Calculated properties

DFT (r2SCAN) run on L12 Ni3Ge (Pm-3m), (110) surface, ending in half a plane of NiGe over 2 Ni finished: work function = 4.69 eV
DFT (r2SCAN) run on PdCoP (P4/nmm, no. 129) finished: nearest neighbours (Co–P) = 2.20 Å, nearest neighbours (Pd–P) = 2.32 Å
r²SCAN with HSE06 band edges run on Zn2GeSiN4 (I-4, no. 82), lithium-for-zinc substitution (Li_Zn), Wyckoff position 2c at (0, 0.5, 0.25), chemical potentials set by the host's decomposition phases (remark: further charges may be stable) finished: formation energy with Fermi level in mid gap = 0.88 eV
hybrid DFT (HSE06) run on SiO2 (P3221), S migration by the interstitial mechanism, α-quartz, charge 0 finished: migration barrier (along [0 0 1]) = 1.02 eV
DFT (r2SCAN) run on ZnInAlO4 (Cmcm), neutral Al vacancy, Al-rich finished: formation energy = 11.09 eV
DFT (r2SCAN) run on Sc5AsSe4 (Immm, no. 71) finished: nearest neighbours (Sc–As) = 2.67 Å, nearest neighbours (Sc–Se) = 2.73 Å
DFT (r2SCAN) run on AlTi8C4 (I4/m, no. 87), dilute solid solution of indium (remark: it replaces Al; with a chemical potential of -0.95 eV for the replaced atom) finished: heat of solution from its element = -1.19 eV
hybrid DFT (HSE06) run on perovskite bismuth indate (Pna2_1, no. 33), tin-for-bismuth substitution (Sn_Bi) finished: transition level above valence band (+1/-1) = 2.29 eV, transition level below conduction band (+1/-1) = 1.88 eV
r²SCAN+rVV10 run on SnGe3Te4 (Pmn21), (100) surface, ending in Ge2Te2 over SnGeTe2, from the bulk band edges finished: electron affinity = 3.93 eV
r²SCAN+rVV10 with HSE06 band edges run on C20H14O2 (P-1, no. 2), carbon vacancy defect (Vac_C), site multiplicity 2, Wyckoff letter i, coordinates 0.25, 0.27, 0.47 finished: transition level above valence band (+1/0) = 0.26 eV, transition level below conduction band (+1/0) = 3.32 eV
DFT (r2SCAN) run on Au3CuSc2 (P4mm, no. 99), (110) slab, terminated by Au3CuSc2 over Au3CuSc2 finished: surface energy = 1.23 J/m²
DFT (r2SCAN) run on wolframite-type MgMoO4 (P2/c), (110) surface, ending in 2 O over MgMo, from the bulk band edges finished: electron affinity = 5.37 eV
r²SCAN+rVV10 run on CdxZn1−xTe (x = 0.886) (F-43m, no. 216), randomly mixed alloy finished: volume = 33.8 Å³ per atom
DFT (r2SCAN) run on SnNi4U (F-43m, no. 216), (110) slab, terminated by half a plane of Ni over UNi2Sn finished: surface energy = 1.49 J/m²
DFT (r2SCAN) run on Zn4MnS5 (Cm), (010) surface, ending in Zn4MnS5 over Zn4MnS5 finished: outer atoms move out from slab middle (S) = 0.13 Å, outer atoms move out from slab middle (Zn) = -0.44 Å, outer atoms move out from slab middle (Mn) = -0.37 Å
DFT (r2SCAN) run on Zn4RuY2 (P4/nmm, no. 129), (001) slab, terminated by Y over 4 Zn finished: work function = 3.86 eV
DFT (r2SCAN) run on GaPdU (P-62m, no. 189), (10-10) slab, terminated by Ga over Pd and, on the other side, terminated by GaPdU over Ga finished: mean surface energy = 1.35 J/m², mean tensile surface stress averaged over directions = 0.7 N/m
hybrid DFT (HSE06) run on magnesium selenide (R3m, no. 160), (01-12) slab, terminated by half a plane of Mg over Se and Se, from the bulk band edges finished: ionization potential = 6.99 eV
DFT (r2SCAN) run on hafnia (Pca2_1, no. 29), lanthanum-scandium pair (La_Hf–Sc_Hf) (remark: the host may rearrange around La_Hf–Sc_Hf(0)) finished: metastable transition level above valence band (0/-1) = 0.49 eV
hybrid DFT (HSE06) run on ZnTe1−xSx (x = 0.378) (F-43m, no. 216), randomly mixed alloy finished: theoretical band gap = 2.16 eV
r²SCAN+U run on FeBa3SbO7 (I4mm, no. 107), neutral oxygen vacancy defect (Vac_O), Wyckoff position 2a at (0, 0, 0.69), O-rich limit finished: formation energy = 2.99 eV
DFT (r2SCAN) run on Rh2NiSe4 (C2/m, no. 12), (100) slab, terminated by Ni over 2 Se finished: work function = 4.30 eV
r²SCAN with HSE06 band edges run on Si2(CN2)N2 (Aea2), Ru on C's site finished: unpaired electrons (charge +2) = 0.00, unpaired electrons (charge +1) = 1, unpaired electrons (charge 0) = 0.00, unpaired electrons (charge -1) = 1, unpaired electrons (charge -2) = 0.00, unpaired electrons (charge -3) = 1
r²SCAN with HSE06 band edges run on barium calcium carbonate (P321, no. 150), chlorine-for-oxygen substitution (Cl_O), Wyckoff position 6g (0.18, 0.65, 0.18), chemical potential limit giving the lowest defect formation energy finished: formation energy with Fermi level at valence band top (charge +1) = 0.06 eV, formation energy with Fermi level at valence band top (charge 0) = 3.34 eV, formation energy with Fermi level at valence band top (charge -1) = 6.25 eV
r²SCAN+rVV10 run on Pt(Se1−xSx)2 (x = 0.757) (P-3m1, no. 164), randomly mixed alloy finished: volume = 19.4 Å³ per atom
DFT (r2SCAN) run on Cu2HgSiSe2S2 (Pmn21), random alloy finished: mean nearest neighbour distances (Cu–Se) = 2.43 Å, mean nearest neighbour distances (Cu–S) = 2.30 Å, mean nearest neighbour distances (Hg–Se) = 2.66 Å, mean nearest neighbour distances (Hg–S) = 2.61 Å, mean nearest neighbour distances (Si–Se) = 2.29 Å, mean nearest neighbour distances (Si–S) = 2.16 Å
hybrid DFT (HSE06) run on ordered AlSb0.75As0.25 (P-43m, no. 215), oxygen-for-arsenic substitution (O_As) (remark: further charges may be stable) finished: transition level above valence band (+1/-1) = 0.89 eV, transition level below conduction band (+1/-1) = 0.55 eV
r²SCAN with HSE06 band edges run on Sr2BN2F (Pnma, no. 62), boron vacancy defect (Vac_B) finished: emission width at 300 K (hole capture at charge 0) = 0.59 eV
hybrid DFT (HSE06) run on Bi2CsBr7 (P-1, no. 2), (011) slab, terminated by 2 Br over CsBr, from the bulk band edges finished: electron affinity = 3.53 eV
DFT (r2SCAN) run on cubic boron nitride, magnesium-vacancy pair (Mg_B–Vac_B) (remark: Mg_B–v_B(0) can rearrange into a lower defect; Mg_B–v_B can rearrange into a lower defect) finished: transition level above valence band (0/-1) = 1.08 eV
hybrid DFT (HSE06) run on InLi4AsO6 (C2, no. 5), antisite indium on the arsenic sublattice (In_As) finished: transition level above valence band (+2/+1) = 0.95 eV, transition level below conduction band (+2/+1) = 3.95 eV, transition level above valence band (+1/-2) = 1.03 eV, transition level below conduction band (+1/-2) = 3.86 eV
r²SCAN+rVV10 with HSE06 band edges run on Sr2AlGeP (P21/m), interstitial H finished: transition level above valence band (+1/-1) = 0.26 eV, transition level below conduction band (+1/-1) = 0.43 eV